formula  space group  theory  remark  ΔE_f [eV/atom]  measured
LaPdIn2Si  Imm2  DFT (LDA)  doubtful: it includes the strain energy of another functional's geometry  -0.58  -
Mg3CdS3Se  R3m, #160  SevenNet-0 (machine-learned potential)  -  -1.17  -
ordered Hf2.5Zr0.5As4  I-4, #82  hybrid DFT (HSE06)  -  -0.96  -
AgCoSc2  P4/mmm, #123  DFT-PBEsol  -  -0.35  -
Cd4N2BrI  R-3m  hybrid DFT (HSE06)  -  0.15  -
ordered Cd0.25Zn0.75O  P-4m2, #115  hybrid DFT (HSE06)  -  -1.38  -
gallium(II) sulfide  R3m, #160  rev-vdW-DF2  -  -0.73  GaS (P63/mmc): formation enthalpy -46.4 kcal/mol (298 K, combustion calorimetry)
InNi2Fe2  R-3m, #166  RPA@PBEsol  doubtful: it includes the strain energy of another functional's geometry  0.01  -
Lu2TaNbO8  I-4  SevenNet-l3i5 (machine-learned potential)  -  -3.19  -
MgMn2Au2Sn  Imm2  DFT (r2SCAN)  not the ground state  -0.13  -
Pt4PdLa  Cmmm, #65  hybrid DFT (HSE06)  -  -0.82  -
ZnTa2C  R-3m, #166  DFT (LDA)  -  -0.42  -